With scalar-relativistic Hartree-Fock, we obtain for the As + Br system (two neutral atoms in free space) (lowest unrestricted SCF solution located) (remark: unlike r2SCAN's) a net number of unpaired electrons at 0.5 Å of 4.
Calculations on the reaction C4H10O3P* + H2 → BuPO3H2 + H* at a full inhibitor layer of butylphosphonic acid (bound by BuPO3H2 + OH* → PC4H10O3* + H2O; 3.4 per nm²) on amorphous TiO2 with 4.1 OH/nm² (1.46 nm² surface unit cell, gas-phase pressure of 10 Pa) with transition-state theory on optB88-vdW//r2SCAN+rVV10 (remark: r2SCAN+rVV10 missed its lab check on layers' densities and losses; one patch of a glass that a learned potential made) yield an Arrhenius activation energy of the gaseous product's desorption step, 250 °C of 1.60 eV and a log10 of the desorption rate constant of the gaseous product in s⁻¹ at 250 °C of 5.3.
With r2SCAN+rVV10//rev-vdW-DF2, we obtain for the reaction cyclo[CH(CH3)CH2CH2CH2CH2]* → cyclo[C(CH3)CH2CH2CH2CH2]* + H* on Ir(211) (remark: the same calculation in rev-vdW-DF2 missed its lab check) a reaction barrier measured from the adsorbed reactant of 0.19 eV and an apparent activation barrier, referenced to the gas-phase reactant of -0.89 eV.
Calculations on anatase TiO2 with 1 Ti replaced by Zr in a supercell of 16 formula units (equilibrium P-4m2 lattice, parent anatase cell axes ordered so that a ≤ b) with PBEsol on r2SCAN+rVV10 geometries (remark: this method missed its lab check) yield an optical dielectric constant ε_opt (E ∥ a) of 6.71, an ε∞ along b of 6.71 and an ε∞ (E ∥ c) of 6.12.